Sr2RhO4 (space group I4/mmm), element: O, hole: whole / r2SCAN, with a whole hole (remark: may be 1 to 2 eV off in a magnet with no gap) / first inflection point of the O K-edge with a full core hole 529.3 eV / position of the first O K-edge XANES peak (full core hole) 530.5 eV / photon energy of the most intense O 1s NEXAFS resonance with a full core hole 536.0 eV